Simulation summary

Compound & Space group & Functional & ε$_{2}$^inter(0.5 eV) & ε$_{2}$^inter(0.75 eV) & ε$_{2}$^inter(1 eV) & ε$_{2}$^inter(1.25 eV) & ε$_{2}$^inter(1.5 eV) & ε$_{2}$^inter(2 eV) \\
\hline
Zr3SnS & Pnma & r2SCAN & 68 & 52 & 37 & 31 & 26 & 20 \\